Computed values

orthorhombic Ag4 Po1 Se1 in Amm2 was studied in DFT-HSE06, where its computed band gap equals 0.07 eV.